Calculated properties

CaMgF4 (Cmc21)
functional: r2SCAN meta-GGA
electron mass (along b): 0.61 m_e
electron mass (along c): 0.68 m_e
electron mass (along a): 0.68 m_e